First-principles data

Cu4OI2 [C2/m] was studied in r2SCAN+rVV10, where its enthalpy of formation equals -0.16 eV/atom.
sillimanite (Al₂SiO₅) [Pnma] was studied in r2SCAN, where its modulus of elasticity in shear equals 94 GPa and its modulus of elasticity in tension equals 239 GPa. In the lab, it shows a shear modulus of 91.5 GPa (sillimanite, single crystal, 298 K, isotropic average) and a Young's modulus of 236 GPa (sillimanite, single crystal, isotropic average).
Within r2SCAN, CaNa₂O₂ [I4̄2d] is found to have a magnetic moment of 0.00 μB per atom.
Within r2SCAN, Mg2Mn3Ga [R-3m] is found to have a theoretical density of 4.58 g/cm3, a formation energy ΔE_cp relative to the most competing phases of 45 meV atom⁻¹, a cohesive energy per atom of 2.73 eV/atom and a DOS at the Fermi level of 0.64 per eV per atom.
Within r2SCAN, GeV₂O₆ [P4₂/mnm] is found to have an enthalpy of formation of -2.35 eV/atom.
Within r2SCAN+U, FeO₃ [C2/m] is found to have a theoretical E_gap of 0.06 eV.
Within RPBE, W₄HfC₅ [R3m] (compare: mixture) is found to have a volume V from the Hammer–Hansen–Nørskov functional (RPBE) of 11.05 A^3/atom and a formation energy computed using the RPBE functional of -0.164 eV/atom.
Within r2SCAN, NbFeAgLiO₅ [C2] is found to have a modulus of elasticity in shear of 28 GPa and a modulus of elasticity in tension of 78 GPa.
Co₂NaSe₂ [I4/mmm] was studied in PBEsol, where its mean atomic volume equals 17.2 A^3/atom.
Within derived from DFT (r2SCAN), potassium thioarsenate [Pnma] (start: r²SCAN) is found to have a r²SCAN bandgap before the G₀W₀ correction of 2.58 eV.
Within HSEsol, BaSb₂Te₄ [Pnma] is found to have a theoretical E_gap of 0.56 eV.
Te₂S₃ [P3₂21] was studied in r2SCAN+rVV10, where its theoretical density equals 4.17 g/cm3, its formation energy ΔE_cp relative to the most competing phases equals 39 meV atom⁻¹ and its cohesive energy per atom equals 2.81 eV/atom.